At the PET-OMat-S+D3(BJ) (machine-learned potential) level, Zn4HgS4Te (Cm, monoclinic) shows an atomic volume of 21.9 Å3/atom.
At the r²SCAN level, a Si-on-Cu substitution (SiCu) in copper bismuth oxide (P4/ncc, tetragonal) (1 in 4) (remark: not the ground state) shows a substitution energy of -2.20 eV.
According to GGA-PBEsol, a neutral Ti vacancy (VTi) (14-fold site) in Ga2CoTi6 (P-62m, hexagonal) (27-atom cell, from the pure elements) has a formation energy E_f of 2.89 eV.
At the HSE level, a slab model of the (100) surface of CuAsSe2 (about 8 Å thick (on the ordered crystal's own axes), with Bi for the outermost As) shows a calculated E_g^dir of 1.149 eV.